First-principles data

amorphous InGaZnO4 with 6.9 OH per nm², N atom (in C7H12NOZr; bonded to 2 C and Zr, and to Ga of the surface) of the adsorbed product of the step O-Zr(C5H5)(NMe2)2* + H2O → O-Zr(C5H5)(NMe2)(OH)* + HNMe2 (earlier: ZrCp(NMe2)3 binds at O-H and loses NMe2 as HNMe2), coverage 0.86 per nm² by r2SCAN+rVV10 (remark: one small patch, and a learned potential made the glass; the surface is metastable, as it has a lower form; the product may have lower forms) => r(N-C) 1.48 angstrom, r(N-Zr) 2.40 angstrom, N–Ga bond length to the surface 1.96 angstrom, height along the surface normal, measured from the adsorbate-free slab's topmost heavy atom 0.8 angstrom